Calculated properties

| Crystal | System | Method | Remark | Electron affinity χ [eV] |
|---|---|---|---|---|
| Bi2S3 | sheet, +6% uniaxial strain along a shortest lattice vector | HSE06@PBE | - | 5.53 |
| InB2N3 | sheet, +3% uniaxial strain in its plane, at right angles to a shortest lattice vector, other dimensions held | DFT-LDA | - | 2.37 |
| GaN | sheet | PBE+D3 | - | 3.12 |
| GeSSe | sheet, on the lattice of SnSSe | HSE06 hybrid DFT | - | 5.93 |
| Sb2Se3 | sheet, +1% biaxial strain in its plane | PBEsol+D3 | - | 4.44 |
| BSb | sheet, +2% biaxial strain in its plane | GGA-PBEsol | - | 4.30 |
| BiSb5Se2Te7 | sheet | HSE06 hybrid DFT | doubtful | 4.48 |
| Sb2Te3 | sheet | r²SCAN+D3(BJ) | - | 4.15 |
| SbInSe2Te | sheet, +1% biaxial strain in its plane | revPBE+D3(BJ) | doubtful | 4.84 |
| Pd2TeSeS2 | sheet, -1% biaxial strain in its plane | PBE0@PBE | doubtful | 3.52 |
| Hf3S4Se2 | sheet | HSE06@PBE | - | 4.62 |
| PbO | sheet | GGA-PBEsol | - | 2.18 |
| Al2InGaTeSe3 | sheet | PBE0@PBE | doubtful | 3.32 |
| ZrTiSn2S8 | sheet, -3% biaxial strain in its plane | HSE06 hybrid DFT | - | 6.02 |
| BiSbTe3 | sheet, -1% biaxial strain in its plane | PBEsol+D3(BJ) | - | 3.98 |
| CuCl | sheet | GGA-PBEsol | - | 3.98 |